Computed values

We ran DFT-LDA on Sn2GeSi5 (space group Cmm2) and found that its average volume per atom is 22.8 Å3/atom.
We ran GGA-PBEsol on TaW (space group Cmmm) (-1.5% [001] uniaxial strain) and found that its DOS near EF (about ±0.2 eV) is 0.731 states/eV per atom, its average Fermi velocity is 6.499 10⁵ m/s, its ΔE vs. the undeformed cell is 2.707 meV per atom and its applied uniaxial stress (σ > 0 for tension) is -3.584 GPa.
When a sheet of GaTe is calculated with revTPSS, the EA is 3.73 eV.
When Si4Ge3Sn (space group Pm) (+2% biaxial strain parallel to (001)) is calculated with GGA-PBEsol, the longest Sn–X distance (X = first-shell neighbor) is 2.656 Å and the perpendicular strain ε⊥ along the (001) normal is -0.951 %.